[PBEsol on HSE06 geometries] wurtzite gallium mononitride, pair made of a nitrogen-site vacancy and manganese replacing gallium (V_N–Mn_Ga), charge +3, spin 2, about Cs symmetry, nucleus: Ga with 4 N at 1.92 to 1.95 Å, 3.26 Å from the atom with the most spin, mean of 2 alike (remark: the isotropic part lacks core polarization): ⁶⁹Ga isotropic hyperfine coupling = 22.0 MHz, anisotropic part (A∥ − a_iso)/2 of the ⁶⁹Ga hyperfine interaction = 1.60 MHz
[PBEsol on HSE06 geometries] beta-Ga2O3 (space group C2/m), C on O's site next to Li on Ga's site, charge +1, spin 1/2, on the Ga site with 6 O at a mean 2.00 Å and the O site with 4 Ga at a mean 2.01 Å, about Cs symmetry, nucleus: Ga with 3 O at 1.83 to 1.84 Å and 1 C at 2.01 Å, 2.01 Å from the atom with the most spin (remark: this charge is never the stable one; the isotropic part lacks core polarization): ⁶⁹Ga isotropic hyperfine coupling = 500 MHz, anisotropic part (A∥ − a_iso)/2 of the ⁶⁹Ga hyperfine interaction = 18.2 MHz
[PBEsol on HSE06 geometries] cubic gallium monoarsenide, pair made of an arsenic-site vacancy and beryllium replacing gallium (V_As–Be_Ga), charge -1, spin 1/2, about Cs symmetry, nucleus: Ga with 4 As at 2.45 to 2.46 Å, 4.13 Å from the atom with the most spin, mean of 2 alike (remark: this charge is never the stable one; the isotropic part lacks core polarization): ⁶⁹Ga isotropic hyperfine coupling = 161 MHz, anisotropic part (A∥ − a_iso)/2 of the ⁶⁹Ga hyperfine interaction = 5.15 MHz